When HfV2Ta6C6 (space group Immm) is calculated with PET-MAD-S 1.6 (machine-learned potential), the volume is 12.5 A^3/atom.
When Ni₂Co₂PtAl₅ (space group C2/m) is calculated with PET-OMat-S (machine-learned potential), the formation energy per atom is -0.67 eV/atom.
We ran r²SCAN on In3GaP3Sb (space group Cm) and found that its a is 13.93 Å, its length of lattice vector b is 4.201 Å, its c is 7.321 Å, its density is 4.947 g cm⁻³, its mean nearest-neighbour distance is 2.513 Å and its β (conventional cell) is 99.80 °.
We ran GGA-PBEsol on RePt₃ (space group P6₃/mmc) (remark: doubtful) and found that its density of states within about 0.2 eV of the Fermi energy is 0.930 states/eV per atom.